| compound | case | method | remark | bond length d(O-H) [Å] | bond length d(O-Si) [Å] | H···A distance as acceptor A in O–H···A [Å] | H···acceptor distance of the hydrogen bond donated to O [Å] | vertical offset Δz from the highest non-H atom of the pre-adsorption surface [Å] |
|---|---|---|---|---|---|---|---|---|
| hydroxylated α-cristobalite SiO2(101) (single silanols, 4.9 OH/nm²) | O atom (in C4H13N2OSi; bonded to H and Si; accepting an H bond from O, donating an H bond to O) of the adsorbed product of the step O-SiH(NMe2)2* + H2O2 → O-Si(NMe2)2(OH)* + H2O (earlier: SiH(NMe2)3 binds at O-H and loses NMe2 as HNMe2), coverage 0.61 per nm² | r²SCAN+rVV10 | the product may have lower forms | 0.97 | 1.65 | 1.65 | 2.19 | 1.3 |